Calculated properties

| compound | symmetry | system | theory | remark | result | experimental value |
|---|---|---|---|---|---|---|
| SiSn | P3m1, No. 156 | - | PET-OMAD-S (machine-learned potential) | - | heat of formation 0.14 eV per atom | - |
| HfSSe | - | 2D sheet | MACE-MPA-0 (machine-learned potential) | without LO-TO splitting | highest phonon wavenumber at q = 0 (without LO–TO splitting) 291 cm⁻¹ | - |
| GeSiCSn | Pmm2, No. 25 | - | DFT (PBE) | - | average DOS within approximately ±0.2 eV of the Fermi level 0.333 states/eV per atom; mean Fermi speed 7.513 10⁵ m/s | - |
| half-Heusler MgNiBi | F-43m, No. 216 | - | DFT (PBE) | - | lattice constant a 6.275 Å; ρ$_{calc}$ 7.847 g/cc; mean nearest-neighbour distance 2.717 Å | a = 6.162 Å (MgAgAs type) |
| Cd$_{3}$Zn$_{5}$S$_{8}$ | P3m1, No. 156 | - | DFT (PBEsol) | - | heat of formation -0.71 eV per atom | - |
| HgCdSnSe2S2 | C2 | - | DFT (PBEsol) | - | harmonic average of the effective mass of holes over crystal directions 0.261 m0 | - |
| Al$_{3}$GaSb$_{4}$ | P-43m, No. 215 | +2% biaxial strain in the (001) plane, other dimensions held | DFT (PBEsol) | - | mean nearest-neighbour distance 2.695 Å; smallest first-neighbour distance of gallium 2.692 Å; maximum distance from Ga to its first-shell neighbors 2.692 Å | - |
| MgMnPt$_{4}$ | I4/mcm, No. 140 | - | DFT (PBE) | - | highest spin moment of any atom 3.360 Bohr magnetons | - |